First-principles data

At the RPBE on r2SCAN geometries level, substitutional K on the Mo site in amorphous MoN (averaged over sites) (remark: not checked against measurements; a learned potential made the glass; other atoms move most in some hops; some hops don't start from their lowest state; only 1 site gave a value; sites were chosen for an easy hop of the host's atom) shows a migration energy for exchange with a neighbouring Mo vacancy of 0.43 eV.
At the RPBE on r2SCAN geometries level, substitutional Re on the Mo site in amorphous MoN (averaged over sites) (remark: not checked against measurements; a learned potential made the glass; sites were chosen for an easy hop of the host's atom) shows a migration energy for exchange with a neighbouring Mo vacancy of 1.30 eV.
At the RPBE on r2SCAN geometries level, Ag on Mo's site in amorphous Mo2C (mean over sites) (remark: not checked against measurements; a learned potential made the glass; only 2 sites gave a value; sites were chosen for an easy hop of the host's atom) shows a migration energy for exchange with a neighbouring Mo vacancy of 0.13 eV and an activation energy of the vacancy hop relative to that of Mo itself (difference in barriers minus vacancy binding) of -1.00 eV.